SnSi5 (space group P3m1, No. 156), constrained to the GeSi5 lattice by LDA → bulk modulus B0 114 GPa